{"formula": "(101) surface of α-cristobalite SiO2 with 4.9 Q³ silanols/nm²", "case": "band of the symmetric N-C stretch of CH3 bonded to N (mixed with the torsion of OH bonded to Si; the lower in wavenumber of 2 such; one mode per cell) at the reacting site after the step O-SiMe3* + SiH(NMe2)3 → O-SiH(NMe2)2* + SiMe3(NMe2) (earlier: SiMe3(NMe2) binds at O-H and loses NMe2 as HNMe2), simulation cell of 1.6 nm²", "xc": "r²SCAN+rVV10", "remark": "the product may have lower forms", "average bond length for the stretching mode [Å]": 1.466, "bond-parallel Cartesian force constant k∥ between the two bonded atoms [eV/Å²]": 19.3, "fraction of the band's vibrational character from the assigned motion [%]": 52}